Computed values

According to SevenNet-0 (machine-learned potential), the (100) face of intermetallic CrCo3 in I4/mmm (3.5 Å thin film) has a surface energy per unit area of 2.14 J/m2.

According to MS0, the (010) face of silver thallium sulfide (AgTlS) in Pnma (8.7 Å thin film) (remark: doubtful: it includes the strain energy of another functional's geometry) has a surface energy per unit area of 0.31 J/m2.

According to HSE06 hybrid DFT, the (10-10) face of CdZn2S2Se in P6_3mc (10.3 Å thin film) has a surface energy per unit area of 0.33 J/m2.

According to DFT-LDA, the (11-20) face of B4P3As in P3m1 (8.1 Å thin film) (remark: doubtful: it includes the strain energy of another functional's geometry) has a surface energy per unit area of 1.81 J/m2.